Simulation summary

According to r²SCAN, LaCuAs2 (Fmm2, No. 42) has an ε2 at 3 eV excluding the intraband (Drude) term of 18 and an ε2 at 5 eV excluding the intraband (Drude) term of 9.5.